Calculated properties

| crystal | symmetry | system | theory | lowest optical phonon at the zone centre (negative if imaginary) [cm⁻¹] |
|---|---|---|---|---|
| Sn2PtAuPd | P3m1 | on the lattice of PdAuNiSn2 | r2SCAN meta-GGA | 54.55 |
| PtRu3Lu2 | R-3m | on the lattice of La2Ru3Pt | r2SCAN meta-GGA | 17.53 |